Calculated properties

| Formula | Space group | Functional | Result |
|---|---|---|---|
| monoclinic NiY5 | C2/m, #12 | r2SCAN | plasma frequency 1.91 eV; rms Fermi velocity 2.29 ×10⁵ m/s; resistivity times mean free path 32.8 ×10⁻¹⁶ Ω m²; lowest plasma frequency 1.35 eV; highest plasma frequency 2.60 eV; resistivity times mean free path along best axis 18.4 ×10⁻¹⁶ Ω m² |
| gamma-magnesium orthogermanate | - | r2SCAN | mean electron effective mass 0.36 electron masses |
| cubic AgF6PbRb2 | Fm-3m, #225 | r2SCAN | mean Bader charge (Rb) 0.92 e; mean Bader charge (Ag) 1.01 e; mean Bader charge (Pb) 1.77 e; mean Bader charge (F) -0.77 e |
| La2RuCuN | P4/mmm | r2SCAN | volume 21 Å³ per atom |
| TbNiB4 | I4/mmm | r2SCAN | interband ε2 (3 eV) 9.5; interband ε2 (5 eV) 7.5 |
| monoclinic CsO8P2V | C2/m, #12 | r2SCAN | electron density of states mass 3.8 m_e; effective density of conduction states at 300 K 1.9e+20 per cm³; distance to the next conduction band 0.09 eV; hole mass 4.0 m_e; hole density of states mass 5.7 m_e; effective density of valence states at 300 K 3.4e+20 per cm³ |
| tetragonal BClCuH4O4 | P4/n, #85 | HSE06 | theoretical band gap 4.0 eV |
| rhombohedral MgNi4Sc3 | R-3m, #166 | r2SCAN | wavelength (dip in reflectance) 480 nm; reflectance (dip in reflectance) 36 % |